Calculated properties

According to HSE06 on r2SCAN geometries, a Ga atom (bonded to 4 O; 2.34 Å from the defect) at interstitial H (charge +1; as a hydroxyl; nearest metals Ga at 2.3 Å, Ga at 2.5 Å, Ga at 2.6 Å, In at 2.8 Å and In at 2.9 Å) in amorphous oxide of In and Ga in the atomic ratio 1:2 (remark: such values missed their lab check; a learned potential made the glass) has a ⁷¹Ga QCC (C_Q) of 27.8 MHz.

At the r2SCAN+rVV10 on rev-vdW-DF2 geometries level, an ordered monolayer of the sulfonic acid C6H6O3S (R-SO3H → RSO3* + ½ H2, R = phenyl) on Au(111) (clean surface) (surface density 3.43 molecules per nm², 1 in each cell) (remark: this kind of calculation missed its lab check; such changes were mostly too negative; without the herringbone reconstruction) shows a work function change upon coating of -1.35 eV.

According to r2SCAN, an extra Co atom in borophosphosilicate glass with three B and two P to 14 Si (charge 0, mean over cells) (remark: the glass is a bond-switching model) has a Co Bader charge, transition-state configuration of migration of 0.85 e, a total magnetisation at the diffusion saddle point of 3 μB, a nearest-neighbor distance of Co at the transition state of migration of 1.99 Å and a strain energy of the glass at the transition state of migration of 4.44 eV.

According to r2SCAN+rVV10, the band of the O-H stretch of hydrogen-bonded OH bonded to In and Zn (one mode per cell) at the reacting site before the step O-H* + AlMe3 → O-AlMe2* + CH4 on amorphous InGaZnO4 with 6.9 OH per nm² (1.2 nm² cell) (remark: one small patch, and a learned potential made the glass) has an average bond length for the stretching mode of 0.968 Å, an interatomic force constant along the bond axis, from the Cartesian Hessian of 47.0 eV/Å² and a H-bond length d(H···O) of 2.15 Å.

According to HSE06 ΔSCF, an O atom (bonded to 3 Zn at 1.98 to 2.01 Å and 1 In at 2.22 Å; 3.4 Å from the defect's centre; 3.3 Å into the amorphous InGaZn4O7 from the interface) at an O vacancy with added N (charge -1; 0.9 Å into the amorphous InGaZn4O7 from the interface) in a stack of bilayer of a-HfO2 on top of a-InGaZn4O7 (remark: atoms' shifts narrowly missed their lab check; one small model of the interface) has an O 1s core-level shift (CLS) referenced to the same atom in the defect-free cell of -0.03 eV.

At the HISS level, interstitial H near the interfaces of the Si(001)/SiO2/HfO2 stack (at 4.8 Å from interface 2 into a-HfO2 (first SiO2/a-HfO2 interface), q = +1: bonded to 1 O, q = -1: bonded to 3 Hf) (remark: one site in one model; shallow levels aren't counted) shows a ground-state charge state in the p-type limit (EF at the Si VBM) of 1 e and a q at EF = E_CBM of Si of -1 e.

According to HSE06, Cd on Al's site in Al8SbAs7 (space group F-43m) (an ordered alloy, on the 16e site with 3 As + 1 Sb neighbours at a mean 2.49 Å) (remark: not checked against measurements) has a PL band width W(300 K) for electron capture by the 0 state of 0.25 eV.

At the rev-vdW-DF2 level, Al(C2H5)2(EtCp) adsorbed on Al-terminated NiAl(100) (remark: this method missed its lab check on binding energies; an adsorbate's ring lies on the surface, and has nearly left its metal; some starts fell apart, so it may be short-lived) shows an adsorption Gibbs free energy ΔG_ads(T, p) at T = 200 °C and p = 10 Pa, harmonic approximation of -1.36 eV, an adsorption Gibbs free energy ΔG_ads(T, p) at T = 300 °C and p = 10 Pa, harmonic approximation of -1.01 eV and an adsorption Gibbs free energy ΔG_ads(T, p) at T = 400 °C and p = 10 Pa, harmonic approximation of -0.68 eV.

At the CCSD(T)//ωB97X-D3(BJ) level, gaseous ZnEt2(AsH3) (name: (arsine)diethylzinc) (remark: not checked against measurements) shows a vertical IP of 8.36 eV and an adiabatic ionization energy (AIE) of 7.64 eV.

At the HSE06 on r2SCAN+rVV10 geometries level, ZrO2 + 3.12 at.% Ba + 3.12 at.% W (cation basis), orthorhombic Pbca, antipolar (stress-free, Zr30BaWO64 SQS supercell, one configuration) (remark: not checked against measurements) shows a computed bandgap energy (counting any defect levels) of 3.6 eV.

According to HSE06 on r2SCAN geometries, a Ga atom (neighbours O at 1.85, 1.88 and 1.92 Å; H at 1.59 Å; nearest metal Ga at 3.16 Å; 1.59 Å from the defect) at an O vacancy holding one H (charge +1; as H on metal; the missing O was bonded to 2 Ga and 1 Zn; nearest metals Ga at 1.6 Å, Zn at 2.4 Å, Ga at 2.4 Å, Ga at 3.1 Å and Ga at 3.1 Å) in amorphous oxide of Ga and Zn in the atomic ratio 2:1 (remark: such values missed their lab check; a learned potential made the glass) has a ⁷¹Ga QCC (C_Q) of 19.3 MHz and an asymmetry parameter of the nuclear quadrupole interaction of 0.88.

According to r2SCAN on r2SCAN+rVV10 geometries, a surface Pt atom (bonded to 9 Pt, and to Cl of the adsorbate; level with the adsorbate-free surface's top heavy atom; one of 5 alike) beside the adsorbed product of the step MoOCl4 → MoOCl3* + Cl* on adsorbate-free Pt (111) facet (surface coverage 0.94 nm⁻²) (remark: the program warned about the relaxation's electronic state; the product may have lower forms) has a Bader charge on Pt in the ground state of 0.06 e, a Pt Bader charge (core-hole state, incl. hole charge) of 0.10 e and a spread of initial-state Pt 4f7/2 binding-energy shifts over like sites (maximum minus minimum) of 0.33 eV.

At the HSE06 ΔSCF level, an O atom (bonded to 1 Ga at 1.83 Å, 1 Al at 1.86 Å and 1 In at 2.24 Å; 1.8 Å from the defect's centre; 0.4 Å into the amorphous Al2O3 from the interface) at a Ga dangling bond (backed by two As and one O) (charge +1; 0.8 Å into the In0.5Ga0.5As from the interface) in a stack of Al2O3 on cation-terminated In0.5Ga0.5As(001) (remark: atoms' shifts narrowly missed their lab check; one small model of the interface; the alloy is an ordered stand-in) shows an O 1s core-electron binding energy shift (ΔCEBE), zeroed at the interior average of the amorphous Al2O3 film without the defect of -0.11 eV.

According to r2SCAN-D4//ωB97X-D3(BJ), the gas-phase reaction Pt(CH3)2(cod) + TiCl4 → Pt(CH3)Cl(cod) + Ti(CH3)Cl3 (cod: 1,5-cyclooctadiene) (remark: not checked against measurements) has an activation enthalpy at 298 K relative to the separated reactants on the singlet surface of 70.3 kJ/mol.

At the rev-vdW-DF2 level, c-CH(O)CH2CH2CHCHCH2CH2CH/Ir(100) (remark: this method missed its lab check; some starts fell apart, so it may be short-lived) shows an energy of formation from H2O(g), CH4(g) and H2(g) of 6.19 eV.

According to r2SCAN with a full core hole, an O atom (neighbours Ga at 1.86 Å (which has 4 O), Ga at 1.88 Å (5 O), Ga at 2.10 Å (5 O)) in amorphous oxide of In and Ga in the atomic ratio 1:5 (no defects, quench #2, broadening = 1 eV, energy calibrated to expt. ZnO peak) (remark: not checked against measurements; a learned potential made the glass) has an O K-edge absorption cross section at the 1st of 3 peaks of 1.37 Mb, a σ_peak (O K-edge, 2nd of 3 peaks) of 0.74 Mb and an oxygen K-edge X-ray absorption cross section at peak 3 of 3 of 0.49 Mb.

At the PBEsol on HSE06 geometries level, a complex of strontium replacing hafnium and tungsten replacing hafnium (Sr_{Hf}–W_{Hf}) in monoclinic hafnium(IV) oxide (charge -2, spin 1, about C1 symmetry, nucleus: Sr with 7 O at 2.27 to 2.47 Å, part of the defect, 3.34 Å from the atom with the most spin) (remark: the isotropic part lacks core polarization) shows a strontium-87 Fermi-contact hyperfine coupling of -1.12 MHz and a ⁸⁷Sr anisotropic hyperfine coupling b (A∥ = a + 2b) of -0.16 MHz.

At the RPBE//rev-vdW-DF2 level, the reaction SiH3CH3* → CH3* + SiH3* on Si-terminated PtSi(011) (axes b < a < c) precovered with 5.1 F per nm² (1.58 nm² cell) (remark: not checked against measurements; it may split as it lands; the surface itself rearranges; the layer rearranges into a higher form than its reference, and a lower one may exist) shows a reaction energy for separately adsorbed reactants and products of 0.32 eV.

According to HSE06, La on Al's site next to Zr on Al's site in α-Al2O3 (space group R-3c) (charge +2, spin 1/2, about C1 symmetry, nucleus: Zr with 6 O at 2.00 to 2.10 Å, part of the defect, 5.41 Å from the atom with the most spin) (remark: the isotropic part is numerically unsure by about 3 MHz; the isotropic part lacks core polarization) has a ⁹¹Zr isotropic hyperfine coupling constant of 0.18 MHz.

At the HSE06 (partly with r2SCAN force constants) + T-matrix and Boltzmann transport level, gold at an interstitial site (Au_{i}) in β-trisilicon tetranitride (defects of charge +1 at 1×10²⁰ cm⁻³, no scattering by free electrons or holes, mean over crystal directions) (remark: the same calculation in r2SCAN missed its lab check on dopants that give free carriers; the defect's scattering is probably a little low; this method makes the pure crystal's conductivity far too high) shows a phonon thermal conductivity at 200 K of 163 W/(m K), a phonon thermal conductivity at 400 K of 88.9 W/(m K) and a phonon thermal conductivity at 600 K of 59.4 W/(m K).

According to PBEsol on r2SCAN geometries, Nb impurity in dinickel silicide (Ni2Si) (space group Pnma) (chemical potentials bounded by the elemental phases or spontaneous vacancy formation, competing compounds not considered) (remark: the same calculation in r2SCAN missed its lab check) has an activation energy for Ni-vacancy-mediated diffusion at equilibrium under Ni-rich conditions, referenced to the most stable site of 3.77 eV and an equilibrium activation energy for diffusion by the Ni vacancy mechanism, relative to its most stable site (Si-rich limit) of 1.86 eV.

At the ωB97M-V//r2SCAN+rVV10 level, the reaction N2H4(g) → NH2* + NH2* (dissociative adsorption; NH2 goes to the Al adatom and NH2 to the N rest atom) at an adatom and the nearest rest atom (bare Al and bare N) on clean AlN(000-1)-2×2 with Al adatoms (1.00 nm² cell) (remark: r2SCAN+rVV10 missed its lab check on barriers) shows a transition-state energy relative to the adsorbed state of 1.73 eV, an apparent activation energy (TS relative to the separated reactants) of -0.51 eV and an activation energy for the back reaction of 2.84 eV.

At the r2SCAN level, an O atom (bonded to 2 Ga and 2 Zn; 2.90 Å from the defect) at interstitial H (charge -1; as H on metal; nearest metals Zn at 1.6 Å, In at 2.2 Å, Zn at 2.6 Å, Ga at 2.7 Å and Ga at 3.1 Å) in amorphous In-Ga-Zn oxide (In:Ga:Zn = 1:3:6) (remark: such values missed their lab check; a learned potential made the glass; usually not the lowest form at this charge; includes a lasting rearrangement of the glass) shows a ¹⁷O NMR quadrupolar coupling parameter C_Q of 4.46 MHz and an asymmetry parameter of the nuclear quadrupole interaction of 0.61.

According to RPBE//rev-vdW-DF2, the reaction chd* → cyclo[CH2CHCHCHCHCH]* + H* on Mo(110) precovered with 1.1 PhMe per nm² (1.75 nm² cell, chd: 1,3-cyclohexadiene) (remark: the clean surface's cell may differ in width) has a change in apparent activation energy relative to the clean surface, both measured from the gas phase of 0.12 eV.